Computed values

Task: estimate the r2SCAN result for barylite (BaBe2Si2O7) (space group Pnma, orthorhombic).
Answer: Ba 5p orbital occupancy per atom 5.9, barium 5p band centre (filled states only, valence band top at zero) -10.20 eV, Si 3p orbital occupancy per atom 0.9, silicon 3p band centre (filled states only, valence band top at zero) -4.13 eV, O 2p orbital occupancy per atom 5.1 and oxygen 2p band centre (filled states only, valence band top at zero) -2.46 eV

Task: estimate the r²SCAN+rVV10 result for C10H10CoF6O5 (space group P-1, triclinic).
Answer: O 2p orbital occupancy per atom 4.8, oxygen 2p band centre (filled states only, valence band top at zero) -5.27 eV, F 2p orbital occupancy per atom 5.0 and fluorine 2p band centre (filled states only, valence band top at zero) -7.16 eV